When a neutral S vacancy in Al2GeS (I-42d) is calculated with r2SCAN with the RPA's correction, the V_S formation energy (RPA-corrected) is 4.46 eV. We ran r2SCAN with the RPA's correction on a neutral vacant S site in Sc2SiS (I4_1/amd) and found that its V_S formation energy (RPA-corrected) is 4.67 eV.